Task: estimate the optB86b-vdW result for hafnium lead carbide MAX phase.
Answer: density of states within about 0.4 eV of the Fermi energy 0.384 states/eV per atom

Task: estimate the DFT (LDA) result for Cu2HfSi2 (space group I4/mmm, tetragonal).
Answer: density of states within about 0.4 eV of the Fermi energy 0.280 states/eV per atom

Q: What does DFT (r2SCAN) give for a Ga_Si center (site 2 of 3) in WGeSi (space group Fmm2, orthorhombic) (1 in 12)?
A: The density of states within about 0.4 eV of the Fermi energy is 0.197 states/eV per atom.

Q: What does rMS-RPBEl give for a neutral N vacancy (next to 1 Al and 3 Nb) in Nb3AlC2N2 (space group P3m1) (32-atom cell)?
A: The density of states within about 0.4 eV of the Fermi energy is 0.408 states/eV per atom.